Computed values

Task: estimate the LDA result for a (010)-oriented Ag3SnP7 surface (space group P2_1/m) (16.5 Å slab) (remark: doubtful: it includes the strain energy of another functional's geometry).
Answer: E_surf 1.1 J/m^2

Q: What does PBE give for ordered Cs0.5Rb0.5CdF3 (space group Fm-3m)?
A: The static k value is 13.

Task: estimate the LDA result for a sheet of rhombohedral Sb2Se3 (space group R-3m) (1 layer).
Answer: energy of cleavage 0.3 J/m^2

Q: What does r²SCAN give for Zr on the Y site in yttrium disilicate (space group P2_1/m) (sublattice concentration 1/8)?
A: The calculated largest gap near EF is 4.691 eV and the calculated HOMO-LUMO energy gap ΔEHL is 1.022 eV.

Task: estimate the HSE06 result for the (010) surface of HfZrO4 (space group P21/m) (3.6 Å film).
Answer: calculated direct band gap 5.188 eV

Task: estimate the LDA result for the (11-20) surface of Pb2SnS2Se (space group P3m1) (4.3 Å film) (remark: doubtful: it includes the strain energy of another functional's geometry).
Answer: E_surf 0.3 J/m^2

Q: What does HSE06@PBE give for the (010) surface of Ga3AlPAs3 (space group Cm) (4.0 Å film)?
A: The calculated band gap is 2.4 eV.

Task: estimate the HSE06 result for anatase titanium dioxide.
Answer: calculated direct band gap 3.897 eV
In the lab, it shows a smallest direct gap of 3.5 eV (anatase).